Calculations on Ta$_4$Cr$_3$ [P6/mmm] with r2SCAN yield an atomic volume of 15.4 Å3/atom.

With optB86b-vdW, we obtain for Ta$_3$Te$_2$ [I4/mmm] an atomic volume of 22.3 Å3/atom.

Calculations on antiperovskite Fe$_3$CuN with r2SCAN yield an atomic volume of 10.8 Å3/atom.

With r2SCAN, we obtain for AgIrS$_2$ [R-3m] an atomic volume of 19.6 Å3/atom.

Calculations on Bi$_{24}$MoSb$_7$Te$_{48}$ [Cm] with r2SCAN+rVV10 yield an atomic volume of 35.5 Å3/atom.

Calculations on La$_{17}$TiSn$_6$O$_{36}$ [P1] with r2SCAN yield an atomic volume of 17.3 Å3/atom.

With r2SCAN, we obtain for ZnAl10O16 [R3m] an atomic volume of 9.3 Å3/atom.

Calculations on Al35WN36 [Cm] with r2SCAN yield an atomic volume of 10.5 Å3/atom.

Calculations on AgIr$_2$S$_4$ [Fd-3m] with r2SCAN yield an atomic volume of 18.5 Å3/atom.

With HSE06, we obtain for In8AsP7 [F-43m] an atomic volume of 26.0 Å3/atom.

With r2SCAN+D4, we obtain for As7LuS48Sb24 [Cm] an atomic volume of 24.3 Å3/atom.

With HSE06+D3, we obtain for InGa$_3$Sb$_4$ [P-43m] an atomic volume of 29.0 Å3/atom.